Computed values

Compound	Space group	Case	Theory	Computed E_g (direct) [eV]
Al2AsP	P-4m2	-	PBE	1.494
Na4TeO5	P-1	under an applied pressure of 12 GPa	PBE	2.675
Sc2InGaO6	P-3m1	+2% (0001) biaxial strain, out-of-plane dimension fixed	PBEsol	1.794
beta-quartz beryllium difluoride	-	-	GW (G0W0 from PBE)	12.70